First-principles data

| Crystal | Symmetry | Functional | Result |
|---|---|---|---|
| PtCu2NiSi4 | #6 | r2SCAN | volume 13.5 Å³/atom |
| V2SnSiO8 | #44 | PBEsol | formation energy -2.29 eV/atom |